Ga2 Li2 Se3 Te1 (space group #5) by r2SCAN → net spin moment 0.0 Bohr magnetons per atom
metanatrolite (Na₂Al₂Si₃O₁₀) (space group #5) by r2SCAN → net spin moment 0.0 Bohr magnetons per atom
Mg3 Sn1 Te16 Zn12 (space group #119) by HSEsol → net spin moment 0.0 Bohr magnetons per atom
Ca7 O32 Pt1 Zn24 (space group #1) by B3LYP → net spin moment 0.0 Bohr magnetons per atom
Ag2 Sr3 (space group #127) by r2SCAN → net spin moment 0.0 Bohr magnetons per atom
RuNb8Mo3O32 (space group P1) by r2SCAN (remark: the magnetic order is undecided) → net spin moment 0.0 Bohr magnetons per atom
Se2 Ta5 (space group #139) by r2SCAN+D4 → net spin moment 0.0 Bohr magnetons per atom
dinitrogen monoxide (space group #62) by rev-vdW-DF2 → net spin moment 0.0 Bohr magnetons per atom
Pt1 Sb32 Sn16 Zn15 (space group #81) by HSEsol → net spin moment 0.0 Bohr magnetons per atom
Hg1 S2 Se1 Zn2 (space group #36) by r2SCAN+rVV10 → net spin moment 0.0 Bohr magnetons per atom
ZrNb3C4 (space group Pm-3m) by r2SCAN → net spin moment 0.0 Bohr magnetons per atom
Gd3 In1 (space group #221) by r2SCAN → net spin moment 5.8 Bohr magnetons per atom
Ge2 Ni4 Sc1 (space group #136) by r2SCAN → net spin moment 0.0 Bohr magnetons per atom
Mg2 Tl1 Y3 (space group #164) by r2SCAN → net spin moment 0.0 Bohr magnetons per atom
Ru63 Sb1 (space group #42) by r2SCAN → net spin moment 0.0 Bohr magnetons per atom
Rh2 Te2 V1 (space group #55) by r2SCAN+rVV10 → net spin moment 0.0 Bohr magnetons per atom
Li2FeSiO4 (space group Pmn21) by HSE06 → net spin moment 0.0 Bohr magnetons per atom
Ba1 Cu2 Se2 (space group #62) by r2SCAN → net spin moment 0.0 Bohr magnetons per atom
B2 Fe2 Ir1 (space group #127) by r2SCAN → net spin moment 0.0 Bohr magnetons per atom
rhombohedral yttrium oxide fluoride by r2SCAN → net spin moment 0.0 Bohr magnetons per atom
Al1 Ta12 (space group #166) by r2SCAN → net spin moment 0.0 Bohr magnetons per atom
tricalcium divanadate (space group #12) by HSE06 → net spin moment 0.0 Bohr magnetons per atom
Sb8Te3 (space group R-3m) by rev-vdW-DF2 → net spin moment 0.0 Bohr magnetons per atom
N1 Nd3 Zn1 (space group #62) by r2SCAN (remark: 4f moments left out) → net spin moment 0.0 Bohr magnetons per atom